First-principles data

Calculations on Ba4AuSe3 [Pm-3m] with r²SCAN+rVV10 yield a nearest-neighbour bond length d(Ba–Au) of 3.31 Å and a nearest-neighbour bond length d(Ba–Se) of 3.31 Å. Calculations on NbCoGa [P-62m, No. 189] with r2SCAN yield a 4p-projected electron count per Ga site in the occupied bands of 2.4 and a gallium 4p band centre (filled states only, Fermi level at zero) of -3.53 eV.